Simulation summary

When the mercury zinc telluride Hg2ZnTe3 [Cc] is calculated with PET-OMAD-S (machine-learned potential) (remark: without LO-TO splitting), the highest phonon wavenumber at q = 0 (without LO–TO splitting) is 176 1/cm.
When ordered Hf1.5Zr0.5WSi3C6 [P31m] is calculated with PET-OMat-S (machine-learned potential), the G_VRH is 65.87 GPa, the Young's modulus (Voigt–Reuss–Hill average) is 175.9 GPa, the frequency of the highest optical mode at Γ in the computed cell is 777.6 1/cm, the excess enthalpy over a mechanical mixture of P3m1 HfZrSi2C4 and P3m1 HfWSi2C4 is -13.50 meV atom⁻¹, the Voigt-Reuss-Hill Poisson ratio ν_VRH is 0.335 and the aggregate compressional wave velocity V_P is 6.119 km/s.
When MgIr2O6 [P42/mnm] is calculated with MACE-MPA-0 (machine-learned potential), the c44 is 76.89 GPa and the Voigt-Reuss-Hill Poisson ratio ν_VRH is 0.342.
When the (010) surface of MgYRh [Pnma] (8.1 Å film) is calculated with r2SCAN+SOC, the work function is 3.37 eV.
We ran r²SCAN on a neutral O vacancy (site 4 of 5) in YAgW2O8 [C2/m] (24-atom cell) and found that its avg. 1NN radial relaxation around the defect (+ outward, − inward) is 0.191 angstrom and its displacement d_max of the most displaced host atom is 0.283 angstrom.
We ran MS-PBEl on TaIrNiZn [I-4m2] and found that its density of states within about 0.4 eV of the Fermi energy is 0.476 states/eV per atom.
When the (101) surface of Cr2B [I4/mcm] (11.4 Å film) is calculated with GGA-PBEsol, the work function is 4.36 eV. When Cr2B (phase not stated) is measured, the work function is 2.58 eV (298 K).
When the (110) surface of calcium tantalum oxide Ca2Ta2O7 [C2/m] (film 5.4 angstroms in thickness) is calculated with AM05, the ionization potential is 6.46 eV.
We ran MACE-MPA-0 (machine-learned potential) on the (010) surface of ordered Hf0.5Ti0.5NbO4 [Imm2] (film 10.1 angstroms in thickness) (remark: doubtful: a label or description may not fit the structure that was computed) and found that its surface energy γ is 0.63 J m⁻².
When neutral ruthenium on the tungsten site (Ru_W) in WMo2Ru5 intermetallic [Fmm2] (supercell size: 32 atoms, reference: pure elements) is calculated with GGA-PBEsol, the ΔE_f is 0.28 eV.
We ran GGA-PBEsol on LaIr2GeP [P4/nmm] and found that its lowest Γ-point phonon frequency excluding acoustic modes (imaginary reported as negative) is 67.04 1/cm.
We ran r2SCAN+D3(BJ)-ATM on Zr4CN3 [P-3m1] and found that its volume is 12.2 Å³/atom.
When neutral cobalt on the ruthenium site (Co_Ru) in ordered Ta0.5Nb0.5Ru2Co [P4/mmm] (32 atoms per supercell) is calculated with r2SCAN+rVV10, the density of states within about 0.4 eV of the Fermi energy is 1.013 states/eV per atom.
When the (101) surface of K2OsO2Cl4 [I4/mmm] (film 10.8 angstroms in thickness) is calculated with r²SCAN, the calculated minimum vertical band gap is 2.002 eV.
We ran r2SCAN+rVV10 on the (10-10) surface of Sc4Pd2AgIn intermetallic [R-3m] (film 6.8 angstroms in thickness) and found that its work function is 3.59 eV.
When the (100) surface of CsK2Au2 intermetallic [Cmc21] (film 7.7 angstroms in thickness) is calculated with r2SCAN+SOC (remark: doubtful: it includes the strain energy of another functional's geometry), the surface energy γ is 0.18 J m⁻².